{"formula": "MnFe3", "sg": "Pm-3m", "xc": "MEAM (force field)", "longitudinal sound velocity vl (polycrystalline) [km s⁻¹]": 5.396, "isotropic aggregate VS [km s⁻¹]": 2.445, "elastic Debye temperature θD [K]": 359.4}
{"formula": "LaYIn₂O₆", "sg": "Pmn2₁, orthorhombic", "xc": "GGA-PBEsol", "longitudinal sound velocity vl (polycrystalline) [km s⁻¹]": 5.849, "isotropic aggregate VS [km s⁻¹]": 2.931, "elastic Debye temperature θD [K]": 412.2}
{"formula": "Sc₃AlIr₄", "sg": "Im3̄m, cubic", "xc": "GGA-PBEsol", "longitudinal sound velocity vl (polycrystalline) [km s⁻¹]": 5.056, "isotropic aggregate VS [km s⁻¹]": 2.696, "elastic Debye temperature θD [K]": 359.9}
{"formula": "Zn₇Se₂S₄Te", "sg": "Cm, monoclinic", "xc": "GGA-PBEsol", "longitudinal sound velocity vl (polycrystalline) [km s⁻¹]": 4.760, "isotropic aggregate VS [km s⁻¹]": 2.522, "elastic Debye temperature θD [K]": 303.2}
{"formula": "ZrV₅Ga₂N₂", "sg": "Amm2, orthorhombic", "xc": "GGA-PBEsol", "longitudinal sound velocity vl (polycrystalline) [km s⁻¹]": 6.560, "isotropic aggregate VS [km s⁻¹]": 3.546, "elastic Debye temperature θD [K]": 509.4}
{"formula": "MgRuGa", "sg": "Cmcm, orthorhombic", "xc": "GGA-PBEsol", "longitudinal sound velocity vl (polycrystalline) [km s⁻¹]": 4.667, "isotropic aggregate VS [km s⁻¹]": 2.831, "elastic Debye temperature θD [K]": 373.7}
{"formula": "CsZnAs", "sg": "P4/nmm, tetragonal", "xc": "GGA-PBEsol", "remark": "doubtful: two programs disagree under PBEsol", "longitudinal sound velocity vl (polycrystalline) [km s⁻¹]": 2.733}
{"formula": "VMoSi₃Ge", "sg": "Cm, monoclinic", "xc": "GGA-PBEsol", "longitudinal sound velocity vl (polycrystalline) [km s⁻¹]": 7.911, "isotropic aggregate VS [km s⁻¹]": 4.927, "elastic Debye temperature θD [K]": 681.9}
{"formula": "Pt2CuAl", "sg": "Cmmm", "xc": "GGA-PBEsol", "longitudinal sound velocity vl (polycrystalline) [km s⁻¹]": 4.760, "isotropic aggregate VS [km s⁻¹]": 2.390, "elastic Debye temperature θD [K]": 333.9}
{"formula": "LiHfPtGa", "sg": "F4̄3m, cubic", "xc": "MACE-MPA-0 (machine-learned potential)", "longitudinal sound velocity vl (polycrystalline) [km s⁻¹]": 4.543, "isotropic aggregate VS [km s⁻¹]": 2.269, "elastic Debye temperature θD [K]": 304.1}
{"formula": "InGaAlAs₃", "sg": "Pmm2, orthorhombic", "xc": "GGA-PBEsol", "longitudinal sound velocity vl (polycrystalline) [km s⁻¹]": 4.770, "isotropic aggregate VS [km s⁻¹]": 2.676, "elastic Debye temperature θD [K]": 305.6}
{"formula": "Mn2Au3Cu", "sg": "P4/mmm", "xc": "GGA-PBEsol", "longitudinal sound velocity vl (polycrystalline) [km s⁻¹]": 3.860, "isotropic aggregate VS [km s⁻¹]": 1.810, "elastic Debye temperature θD [K]": 246.1}
{"formula": "NaLi₅O₆", "sg": "Cm, monoclinic", "xc": "GGA-PBEsol", "longitudinal sound velocity vl (polycrystalline) [km s⁻¹]": 6.508, "isotropic aggregate VS [km s⁻¹]": 3.466, "elastic Debye temperature θD [K]": 545.5}
{"formula": "LaAgZnIn", "sg": "F4̄3m, cubic", "xc": "MACE-MPA-0 (machine-learned potential)", "longitudinal sound velocity vl (polycrystalline) [km s⁻¹]": 3.414, "isotropic aggregate VS [km s⁻¹]": 1.746, "elastic Debye temperature θD [K]": 204.6}
{"formula": "Ta₂WNb", "sg": "F4̄3m, cubic", "xc": "PET-OMAD-S (machine-learned potential)", "longitudinal sound velocity vl (polycrystalline) [km s⁻¹]": 3.891, "isotropic aggregate VS [km s⁻¹]": 1.445, "elastic Debye temperature θD [K]": 189.8}
{"formula": "MgY3N", "sg": "Pm-3m", "xc": "MACE-MPA-0 (machine-learned potential)", "longitudinal sound velocity vl (polycrystalline) [km s⁻¹]": 5.404, "isotropic aggregate VS [km s⁻¹]": 3.112, "elastic Debye temperature θD [K]": 360.6}